Calculated properties

- MoN (space group Pnma), dissolved Ru, rich limits set by the pure elements or spontaneous vacancies, ignoring other compounds: r2SCAN (remark: this method missed its lab check; the perfect host can distort, which makes this less sure; this route is in doubt) equilibrium activation energy Q for diffusion via Mo vacancies in the Mo-rich limit, measured from its lowest-energy site 3.43 eV, activation energy for Mo-vacancy-mediated diffusion at equilibrium under N-rich conditions, referenced to the most stable site 2.40 eV
- Mo2N (space group I41/amd), dissolved Co, rich limits set by the pure elements or spontaneous vacancies, ignoring other compounds: r2SCAN (remark: this method missed its lab check; the host's order may not be its lowest; the perfect host can distort, which makes this less sure; may not be converged with the cell's size; this route is in doubt) equilibrium activation energy Q for diffusion via Mo vacancies in the Mo-rich limit, measured from its lowest-energy site 2.81 eV, activation energy for Mo-vacancy-mediated diffusion at equilibrium under N-rich conditions, referenced to the most stable site 2.79 eV